Calculated properties

When the (10$\bar{1}$0) surface plane of C14 Laves phase KAg$_{2}$ (9.9 Å thick film) is calculated with r2SCAN+D3(BJ)-ATM (remark: doubtful: it includes the strain energy of another functional's geometry), the surface formation energy is 0.5 J m-2.
When the (11-20) surface of SrCu2Se2 (space group P-3m1) (6.2 Å film) is calculated with r2SCAN+D3(BJ), the surface formation energy is 0.6 J m-2.
We ran PBEsol on the (010) surface plane of Fe$_{5}$PtPdNi$_{3}$ (space group No. 38) (5.4 Å thick film) and found that its surface formation energy is 2.6 J m-2.
We ran r2SCAN+rVV10 on the (110) surface of MgScNiCu (space group F-43m) (4.4 Å film) and found that its surface formation energy is 1.5 J m-2.
We ran LDA on the (100) surface plane of CaBiS$_{2}$Br (space group No. 12) (13.2 Å thick film) (remark: doubtful: it includes the strain energy of another functional's geometry) and found that its surface formation energy is 0.4 J m-2.
We ran LDA on the (100) surface plane of Ba$_{2}$InO$_{3}$Br (space group No. 129) (10.6 Å thick film) (remark: doubtful: it includes the strain energy of another functional's geometry) and found that its surface formation energy is 0.8 J m-2.
When the (110) surface of Ta2S3 (space group P21/m) (11.4 Å film) is calculated with PET-OMAD-S (machine-learned potential), the surface formation energy is 1.6 J m-2.
We ran vdW-DF-C09 on the (11$\bar{2}$0) surface plane of BaGaAl (space group No. 187) (4.4 Å thick film) (remark: doubtful: it includes the strain energy of another functional's geometry) and found that its surface formation energy is 0.9 J m-2.
We ran PET-OMAD-S (machine-learned potential) on the (100) surface plane of TlSe-type InGaSe$_{2}$ (space group No. 140) (12.1 Å thick film) and found that its surface formation energy is 0.2 J m-2.
When the (010) surface plane of BaScCuSe$_{3}$ (space group No. 11) (8.0 Å thick film) is calculated with TM (remark: doubtful: it includes the strain energy of another functional's geometry), the surface formation energy is 0.6 J m-2.
When the (11$\bar{2}$0) surface plane of Li$_{2}$TiN$_{2}$ (space group No. 164) (4.6 Å thick film) is calculated with LDA (remark: doubtful: it includes the strain energy of another functional's geometry), the surface formation energy is 2.3 J m-2.
We ran r2SCAN on the (110) surface plane of Zr$_{4}$CoGa (space group No. 124) (9.2 Å thick film) and found that its surface formation energy is 1.8 J m-2.
When the (110) surface plane of Mn$_{2}$Fe$_{3}$Pt$_{2}$Ni$_{3}$ (space group No. 99) (5.5 Å thick film) is calculated with HSE06 (remark: not the ground state; doubtful: it includes the strain energy of another functional's geometry), the surface formation energy is 1.8 J m-2.
When the (11-20) surface of MoRuGe (space group P-6m2) (8.4 Å film) is calculated with HSE06 (remark: doubtful: it includes the strain energy of another functional's geometry), the surface formation energy is 2.5 J m-2.
When the (001) surface plane of IrB (space group No. 62) (8.1 Å thick film) is calculated with PET-MAD-S 1.6 (machine-learned potential), the surface formation energy is 2.7 J m-2.
We ran r2SCAN on the (110) surface plane of Nowotny–Juza LiZnAs (16.6 Å thick film) and found that its surface formation energy is 0.6 J m-2.
When the (110) surface plane of Ba$_{2}$MgSO$_{6}$ (space group No. 225) (8.2 Å thick film) is calculated with PET-MAD-S 1.6+D3(BJ) (machine-learned potential), the surface formation energy is 1.5 J m-2.
We ran HSE06 on the (110) surface plane of Sr$_{2}$OTe (space group No. 63) (16.2 Å thick film) and found that its surface formation energy is 0.6 J m-2.
We ran optB88-vdW on the (10-10) surface of Y3Ir2AgIn3 (space group P-62m) (6.6 Å film) (remark: doubtful: it includes the strain energy of another functional's geometry) and found that its surface formation energy is 1.4 J m-2.
When the (010) surface plane of Ru$_{2}$CuAl$_{3}$ (space group No. 65) (12.5 Å thick film) is calculated with vdW-DF-cx (remark: doubtful: it includes the strain energy of another functional's geometry), the surface formation energy is 2.4 J m-2.
When the (100) surface plane of Ir$_{3}$Ni (space group No. 139) (5.6 Å thick film) is calculated with optPBE-vdW (remark: doubtful: it includes the strain energy of another functional's geometry), the surface formation energy is 2.8 J m-2.
When the (10$\bar{1}$0) surface plane of LaCuGa (space group No. 189) (18.2 Å thick film) is calculated with PBEsol, the surface formation energy is 1.2 J m-2.
When the (10-10) surface of VSn (space group P6/mmm) (12.5 Å film) is calculated with SCAN+rVV10 (remark: doubtful: it includes the strain energy of another functional's geometry), the surface formation energy is 1.7 J m-2.
When the (100) surface plane of Fe$_{5}$O$_{8}$ (space group No. 12) (9.5 Å thick film) is calculated with r2SCAN, the surface formation energy is 1.1 J m-2.